SbSiTe3 (R-3), electrons / HSE06+SOC / absolute Seebeck coefficient S(T = 300 K) at doping level N = 1e+18 cm⁻³ -268 uV/K / absolute Seebeck coefficient S(T = 300 K) at doping level N = 1e+19 cm⁻³ -111 uV/K / absolute Seebeck coefficient S(T = 300 K) at doping level N = 1e+20 cm⁻³ -67 uV/K / absolute Seebeck coefficient S(T = 300 K) at doping level N = 1e+21 cm⁻³ -42 uV/K
BaSi6ON8 (Imm2), p-type carriers / HSE06+SOC / absolute Seebeck coefficient S(T = 300 K) at doping level N = 1e+18 cm⁻³ 684 uV/K / absolute Seebeck coefficient S(T = 300 K) at doping level N = 1e+19 cm⁻³ 487 uV/K / absolute Seebeck coefficient S(T = 300 K) at doping level N = 1e+20 cm⁻³ 301 uV/K / absolute Seebeck coefficient S(T = 300 K) at doping level N = 1e+21 cm⁻³ 159 uV/K
HfMgN2 (Pnma), p-type carriers / HSE06+SOC / absolute Seebeck coefficient S(T = 300 K) at doping level N = 1e+18 cm⁻³ 428 uV/K / absolute Seebeck coefficient S(T = 300 K) at doping level N = 1e+19 cm⁻³ 236 uV/K / absolute Seebeck coefficient S(T = 300 K) at doping level N = 1e+20 cm⁻³ 84 uV/K / absolute Seebeck coefficient S(T = 300 K) at doping level N = 1e+21 cm⁻³ 22 uV/K
MgZn2O3 (Imm2), holes / r2SCAN+SOC / absolute Seebeck coefficient S(T = 300 K) at doping level N = 1e+18 cm⁻³ 624 uV/K / absolute Seebeck coefficient S(T = 300 K) at doping level N = 1e+19 cm⁻³ 427 uV/K / absolute Seebeck coefficient S(T = 300 K) at doping level N = 1e+20 cm⁻³ 241 uV/K / absolute Seebeck coefficient S(T = 300 K) at doping level N = 1e+21 cm⁻³ 112 uV/K
Al2MgSi6O16 (P1), p-type carriers / HSE06+SOC (remark: The holes are so heavy that they may hop rather than move in bands, which the calculation assumes) / absolute Seebeck coefficient S(T = 300 K) at doping level N = 1e+18 cm⁻³ 704 uV/K / absolute Seebeck coefficient S(T = 300 K) at doping level N = 1e+19 cm⁻³ 506 uV/K / absolute Seebeck coefficient S(T = 300 K) at doping level N = 1e+20 cm⁻³ 308 uV/K / absolute Seebeck coefficient S(T = 300 K) at doping level N = 1e+21 cm⁻³ 114 uV/K
antiperovskite lithium oxide bromide (Pm-3m), p-type carriers / r2SCAN+SOC / absolute Seebeck coefficient S(T = 300 K) at doping level N = 1e+18 cm⁻³ 686 uV/K / absolute Seebeck coefficient S(T = 300 K) at doping level N = 1e+19 cm⁻³ 488 uV/K / absolute Seebeck coefficient S(T = 300 K) at doping level N = 1e+20 cm⁻³ 297 uV/K / absolute Seebeck coefficient S(T = 300 K) at doping level N = 1e+21 cm⁻³ 134 uV/K
C4H14O6P2Sn (P21/c), conduction electrons / HSE06+SOC / absolute Seebeck coefficient S(T = 300 K) at doping level N = 1e+18 cm⁻³ -614 uV/K / absolute Seebeck coefficient S(T = 300 K) at doping level N = 1e+19 cm⁻³ -417 uV/K / absolute Seebeck coefficient S(T = 300 K) at doping level N = 1e+20 cm⁻³ -228 uV/K / absolute Seebeck coefficient S(T = 300 K) at doping level N = 1e+21 cm⁻³ -80 uV/K
InSiS3 (C2/m), conduction electrons / r2SCAN+SOC / absolute Seebeck coefficient S(T = 300 K) at doping level N = 1e+18 cm⁻³ -506 uV/K / absolute Seebeck coefficient S(T = 300 K) at doping level N = 1e+19 cm⁻³ -309 uV/K / absolute Seebeck coefficient S(T = 300 K) at doping level N = 1e+20 cm⁻³ -126 uV/K / absolute Seebeck coefficient S(T = 300 K) at doping level N = 1e+21 cm⁻³ -61 uV/K